Simulation summary

crystal  symmetry  system  method  remark  result
GaN  -  nitrogen self-interstitial complexed with boron replacing gallium, charge 0, Cs symmetry, local vibrational mode: the 9th highest of 10, in a phonon gap  r2SCAN  -  fraction of the mode's kinetic energy on one N atom 1.66 Å from the defect B atom 0.35; fractional contribution of the defect's boron atom to the kinetic energy of the mode 0.13; fractional contribution of the defect's nitrogen atom to the kinetic energy of the mode 0.09; fractional contribution to the mode's kinetic energy from the larger contributor of 2 nitrogen atoms 1.64 Å from the defect's boron 0.09; KE(N)/KE(mode) for N at 1.64 Å from defect B (lower ratio of 2 such atoms) 0.09; fractional contribution to the mode kinetic energy from a Ga neighbour 2.17 Å away from the N of the defect 0.06
ferroelectric orthorhombic HfO2  -  interstitial hydrogen complexed with carbon replacing oxygen, charge +1, at a 3-fold site of O, C1 symmetry, local vibrational mode: the 3rd highest of 4, a bend or wag of H across its bond to C  r2SCAN  -  fractional contribution of the defect's hydrogen atom to the kinetic energy of the mode 0.54; fractional contribution of the defect's carbon atom to the kinetic energy of the mode 0.41
ZnSe  -  nitrogen replacing selenium complexed with aluminum replacing zinc, charge 0, C3v symmetry, local vibrational mode: the highest of 4, shared by the defect's Al and N  r2SCAN  -  fractional contribution of the defect's nitrogen atom to the kinetic energy of the mode 0.75; fractional contribution of the defect's aluminum atom to the kinetic energy of the mode 0.25; vibration angle of the defect's N atom from a ⟨111⟩ direction 0 °
zinc-blende GaAs  F-43m  Be on Ga's site next to a vacancy of As, charge +2, C3v symmetry, local vibrational mode: the highest of 2, 2-fold degenerate  r2SCAN  -  fractional contribution of the defect's beryllium atom to the kinetic energy of the mode 0.93; kinetic energy distribution (KED) fraction for the most strongly contributing of 3 As atoms located 2.21 Å from the defect Be 0.02; kinetic energy distribution (KED) fraction for the 2nd most contributing of 3 As atoms located 2.21 Å from the defect Be 0.02; fractional contribution to the mode's kinetic energy from the 3rd largest contributor of 3 arsenic atoms 2.21 Å from the defect's beryllium 0.02
beta-Ga2O3  -  interstitial hydrogen complexed with zirconium replacing gallium, charge 0, at a 6-fold site of Ga, Cs symmetry, local vibrational mode: the highest of 3  r2SCAN  -  fractional contribution of the defect's hydrogen atom to the kinetic energy of the mode 0.95; fractional contribution to the mode's kinetic energy from the larger contributor of 2 oxygen atoms 2.15 Å from the defect's hydrogen 0.02; KE(O)/KE(mode) for O at 2.15 Å from defect H (lower ratio of 2 such atoms) 0.02
CuAu-type InGaAs2  -  arsenic vacancy defect complexed with beryllium replacing gallium, In and Ga in alternate (001) planes (the real alloy is mostly random), charge +2, Cs symmetry, local vibrational mode: the highest of 3, mainly a stretch of As-Be  r2SCAN  -  fractional contribution of the defect's beryllium atom to the kinetic energy of the mode 0.93; fraction of the mode's kinetic energy on one As atom 2.21 Å from the defect Be atom 0.05; tilt of the defect Be atom's oscillation direction away from the c-axis 39 °
β-SiC  -  antisite carbon on the silicon sublattice complexed with antisite carbon on the silicon sublattice, 3C polytype, charge +1, Cs symmetry, local vibrational mode: the highest of 5  r2SCAN  may lie within the host's longitudinal optical band  fraction of the mode's kinetic energy on the defect C whose nearest-C distance is the shorter 0.52; maximum single-atom fractional contribution to the kinetic energy of the mode among the 3 carbon atoms 1.54 Å from the defect's carbon atom 0.15; fraction of the mode's kinetic energy on one C atom 1.54 Å from the defect C (2nd largest among 3 such atoms) 0.09; 3rd largest fractional contribution to the kinetic energy of the mode among the 3 carbon atoms 1.54 Å from the defect's carbon atom 0.08; θ from ⟨111⟩ of the vibrational motion, defect C with the shorter distance to its nearest C 21 °
A-type La2O3  -  silicon replacing lanthanum complexed with nitrogen replacing oxygen, charge 0, at a 4-fold site of O, C1 but nearly Cs symmetry, local vibrational mode: the 3rd highest of 5  r2SCAN  -  fractional contribution to the mode's kinetic energy from the larger contributor of 2 oxygen atoms 1.68 Å from the defect's silicon 0.34; KE(O)/KE(mode) for O at 1.68 Å from defect Si (lower ratio of 2 such atoms) 0.28; fraction of the mode's kinetic energy on one O atom 1.70 Å from the defect Si atom 0.20; fractional contribution of the defect's silicon atom to the kinetic energy of the mode 0.10; fractional contribution of the defect's nitrogen atom to the kinetic energy of the mode 0.07
MgO  -  nitrogen replacing oxygen complexed with nitrogen replacing oxygen, charge +2, D2h symmetry, local vibrational mode: the highest of 2, mainly a stretch of N-N  r2SCAN  -  mode kinetic energy fraction on one of the two defect N atoms 0.50; proportion of the vibrational mode's kinetic energy carried by the other atom of the defect's N pair 0.50; angular deviation from ⟨110⟩ of the motion of the other atom of the defect's nitrogen pair 0 °